We ran WC on orthorhombic MgSiB4 (No. 65) (remark: doubtful: it includes the strain energy of another functional's geometry) and found that its configurational energy (P6/mmm ordering taken as zero) is -7.415 meV/atom.

When hexagonal YSiGe (No. 187) (ordering with P-6m2 symmetry, 33% of pairs unlike) is calculated with hybrid DFT (HSE06) (remark: doubtful: it includes the strain energy of another functional's geometry), the configurational energy (P6/mmm ordering taken as zero) is 0.734 meV/atom.